At the rev-vdW-DF2 level, the band of the bend of OH bonded to Hf (mixed with the torsion of OH bonded to Si; one mode per cell) at the reacting site before the step O-HfCl2(OH)* + H2O → O-HfCl(OH)2* + HCl (earlier: HfCl4 binds at O-H and loses Cl as HCl, then H2O replaces the grafted group's Cl with OH, releasing HCl) on α-cristobalite SiO₂(101) surface with 4.9 single silanol groups per nm² (simulation cell of 1.6 nm²) (remark: not checked against measurements) shows an IR band intensity per simulation cell (electric field along the surface normal) of 19 km/mol.

According to PBEsol, the band of the free N-H stretch of hydrogen-bonded NH2 bonded to Hf and Si (the higher in wavenumber of 2 such; one mode per cell) at the reacting site after the step N-HfCl(NH2)2* + NH3 → N-Hf(NH2)3* + HCl (earlier: HfCl4 binds at N-H and loses Cl as HCl, then NH3 replaces the grafted group's Cl with NH2, releasing HCl (twice)) on β-Si₃N₄(0001) with NH₂ and NH coverages of 6.0 and 6.0 nm⁻² (simulation cell of 1.5 nm²) (remark: not checked against measurements; the product may have lower forms) has an IR band intensity per simulation cell (electric field along the surface normal) of 3.1 km/mol.

According to rev-vdW-DF2, the band of the symmetric Ru-C stretch of CH3 bonded to three Ru (one mode per cell) at the reacting site before the step Me* + H* → CH4 (earlier: CH4 dissociates at a bond to H) on pristine Ru(0001) (simulation cell of 1.0 nm²) (remark: not checked against measurements) has an IR band intensity per simulation cell (electric field along the surface normal) of 0.4 km/mol.

At the rev-vdW-DF2 level, the band of the symmetric stretch of H bonded to Ge and Si (one mode per cell) at the reacting site after the step Ge2H6(g) → Ge2H5* + H* (at the two atoms of one dimer (bare Si and bare Ge)) on clean Si(001)-2×1 (2.4 nm² cell) (remark: not checked against measurements; the product may have lower forms) shows an IR band intensity per simulation cell (electric field along the surface normal) of 2.7 km/mol.

According to rev-vdW-DF2, the band of the bend of OH bonded to Mo (one mode per cell) at the reacting site after the step O-MoCl4* + H2O → O-MoCl3(OH)* + HCl (earlier: MoCl5 binds at O-H and loses Cl as HCl) on surface-hydroxylated α-Al₂O₃(0001) with bridge-bonded OH at an areal density of 15.3 nm⁻² (simulation cell of 1.4 nm²) (remark: not checked against measurements; the product may have lower forms) has an IR band intensity per simulation cell (electric field along the surface normal) of 36 km/mol.

At the r2SCAN+rVV10 level, the band of the bend of OH bonded to Si (one mode per cell) at the reacting site after the step O-Si(SiCl3)Cl2* + H2O → O-Si(SiCl3)Cl(OH)* + HCl (earlier: Si2Cl6 binds at O-H and loses Cl as HCl; SiCl3 = trichlorosilyl) on amorphous InGaZnO4 with 6.9 OH per nm² (1.2 nm² cell) (remark: not checked against measurements; one small patch, and a learned potential made the glass; the product may have lower forms) shows an IR band intensity per simulation cell (electric field along the surface normal) of 41 km/mol.

According to r2SCAN+rVV10, the band of the antisymmetric N-H stretch of weakly hydrogen-bonded NH2 bonded to two Hf (one mode per cell) at the reacting site after the step N-H* + MoO2Cl2 → N-MoO2Cl* + HCl on aminated monoclinic HfO₂(001) with 3.8 bridging NH₂ and 3.8 bridging OH per nm² (simulation cell of 1.1 nm²) (remark: not checked against measurements; the product may have lower forms) has an IR band intensity per simulation cell (electric field along the surface normal) of 0.2 km/mol.

According to PBEsol, the band of the antisymmetric C-H stretch of CH3 bonded to In (2 modes per cell) at the reacting site after the step InMe3 → InMe2* + Me* on bare Mo(110) (1.1 nm² cell) (remark: not checked against measurements; the product may have lower forms) has an IR band intensity per simulation cell (electric field along the surface normal) of 0.1 km/mol.